Calculated properties

Q: What does HSE06-D3(BJ)//r²SCAN+rVV10 with a CCSD(T) cluster correction give for the reaction Ga(CH3)3(g) → Ga(CH3)2* + CH3* (dissociative adsorption) at two bonded surface atoms (bare Si and bare Si) on otherwise hydrogen-covered silicon (110) surface (slab model with a 1.25 nm² lateral cell) (remark: not checked against measurements)?
A: The energy of adsorption before reaction, with negative values for bound states is -0.70 eV and the energy of the product relative to the separated reactants is -2.92 eV.

Q: What does r²SCAN on r²SCAN+rVV10 geometries give for a wurtzite ZnO (11-20) slab model (space group P63mc, 10 cation layers, no substrate) (2 H₂O(ads) per side per cell, cell area 29 Å²) (remark: not checked against measurements)?
A: The energy relative to bulk wurtzite (P63mc) and isolated H₂O at 0 K is -41.6 meV per cation.